{"formula": "oxygen atom replacing selenium in a free-standing 1T-HfSe₂ monolayer", "xc": "HSE06 hybrid DFT", "remark": "not checked against measurements", "E^f[D^0] with O₂ gas and solid Se as reservoirs [eV]": -2.58}
{"formula": "gas-phase reaction RuCp2 + SiH(NH2)3 → RuHCp + Si(NH2)3(cyclo[CHCHCHCHCH])", "case": "second reactant: a molecular model of a hydride on nitride; surface modeled: silicon nitride", "xc": "ωB97X-D3(BJ)", "reaction entropy ΔS_r (298 K, 1 bar) [J/(mol K)]": 60.0, "ΔZPE of reaction [kJ mol⁻¹]": -11.4}
{"formula": "amorphous Al2O3 with 7.2 OH per nm²", "case": "reaction O-H* + Mo(NtBu)2(NMe2)2 → O-Mo(NtBu)2(NMe2)* + HNMe2 (Mo(NtBu)2(NMe2)2 = bis(tert-butylimido)bis(dimethylamido)molybdenum) at a full inhibitor layer of butylphosphonic acid (bound by BuPO3H2 + OH* → PC4H10O3* + H2O; 5.4 per nm²), less one molecule per cell,, 1.11 nm² cell, gas at 10 Pa", "xc": "transition-state theory on HSE06-D3(BJ)//r²SCAN+rVV10", "remark": "not checked against measurements; crowded by its periodic images; from a constrained structure, not a true saddle; one patch of a glass that a learned potential made; the reference layer relaxed to a lower form; the slab has a lower form; with estimated vibrations", "log10[k(250 °C)/s⁻¹] for the adsorbed precursor state reacting": -74.6}
{"formula": "AlMe2Cl adsorbed on a free monolayer of MoSe2", "case": "coverage 0.66 × 10¹⁴ cm⁻², molecular state", "xc": "HSE06-D3//r²SCAN+rVV10", "remark": "not checked against measurements", "ΔE_ads relative to ½ [Al(CH3)2Cl]2(g) [eV]": -0.17}
{"formula": "cadmoselite (CdSe)", "case": "Wᵢ", "xc": "HSE06 hybrid DFT", "remark": "this charge state isn't settled", "minimum W–Se interatomic distance in charge state +3 [angstrom]": 2.70, "minimum W–Se interatomic distance in charge state +2 [angstrom]": 2.68}
{"formula": "second transition state in the aqueous cleavage of the B-N bond of B(OH)2-NHB(NH2)2 (a cluster model of boron nitride) by F⁻", "case": "3 further explicit waters, etchant at 1 mol/L, associative path; at this point: H transfer", "xc": "ωB97M-V/SMD//B3LYP-D4", "B-N WBO (bond to leaving group)": 0.68, "IAO charge on the central B atom [e]": 0.91, "IAO atomic charge on the departing N atom [e]": -0.82}
{"formula": "clean Ru(0001) surface", "case": "reaction MoO2Cl2 → MoO2Cl* + Cl* at a full inhibitor layer of bis(dimethylamino)dimethylsilane (bound by SiMe2(NMe2)2 → SiC6H17N2* + ½ H2; 1.9 per nm²), 1.57 nm² supercell", "xc": "rev-vdW-DF2//r²SCAN+rVV10", "remark": "not checked against measurements; the inhibitors move aside, over an unknown barrier", "reaction energy before product desorption, relative to the separated reactants [eV]": -2.32}
{"formula": "Si(100)-(2×1), with one F on each dimer atom", "case": "etch step (*Si)SiF3 + H2O(g) → *SiH + SiF3(OH)(g) (H2O breaking the last Si-Si back bond; once the site has reacted with 2 F2), 1.18 nm² cell", "xc": "r²SCAN+rVV10", "remark": "may include the relief of strain in an etched pit", "change in supercell dipole along the outward surface normal, from the pre-reaction surface to the post-reaction surface free of gaseous products [e Å]": 0.07}
{"formula": "4-layer stack of BN in Ab Bc Cb Ba stacking", "case": "stacking sequence read from the bottom up, capital letters denote anions", "xc": "rev-vdW-DF2 with spin-orbit coupling", "remark": "not checked against measurements", "energy of the valence band top at K measured from the vacuum level above [eV]": -5.762, "layer-resolved VBM weight (layer 1, numbered bottom to top) [%]": 100, "layer-resolved VBM weight (layer 2, numbered bottom to top) [%]": 0.00, "layer-resolved VBM weight (layer 3, numbered bottom to top) [%]": 0.00, "layer-resolved VBM weight (layer 4, numbered bottom to top) [%]": 0.00, "vacuum-aligned CBM at M (top-side vacuum reference) [eV]": -1.633}
{"formula": "Hf₂Si₂O₅N₂ glass", "case": "reaction Si-N + HF → Si-F + H-N of one molecule with one Si-N bond, one representative 1.7 Å bond, attacked Si coordinated by 2 O and 2 N, leaving N by 3 Si at 122° and 123° to that bond", "xc": "PBE0-D3(BJ) on r²SCAN+rVV10 geometries", "remark": "a learned potential made the glass; the attacked bond doesn't fully break; a higher saddle may lie on the way", "theoretical Γ-point band gap of the cell at the transition state [eV]": 4.94}
{"formula": "gaseous InH(OH)2⁻", "case": "doublet, anion of: hydridodihydroxoindium", "xc": "ωB97X-D3(BJ)", "In–H interatomic distance (central atom to ligand) [angstrom]": 1.788, "shortest In–O bond length (central atom to ligand) [angstrom]": 2.082, "longest center-to-ligand In–O distance [angstrom]": 2.095, "smallest H–In–O bond angle [degrees]": 108, "maximum H-In-O angle [degrees]": 111, "O-In-O bond angle [degrees]": 101}
{"formula": "amorphous SiO₂ surface with OH at an areal density of 4.1 nm⁻²", "case": "C atom (in C2H6NSn; bonded to 3 H and N; one of 2 alike) of the adsorbed product of the step O-H* + (O)2Sn(NMe2)2* → (O)3Sn(NMe2)* + HNMe2 (earlier: Sn(NMe2)4 binds at O-H and loses NMe2 as HNMe2, then the grafted group loses NMe2 as HNMe2 to another O-H), adsorbed at a surface density of 0.69 × 10¹⁴ per cm²", "xc": "HSE06 ΔSCF on r²SCAN+rVV10 geometries", "remark": "its lab check passed, but had no case like this; one small patch, and a learned potential made the glass; the surface is metastable, as it has a lower form; the product may have lower forms", "C 1s core ionization energy (relative to the vacuum level of the surface with no adsorbate, calibrated using one experimental peak) [eV]": 291.34}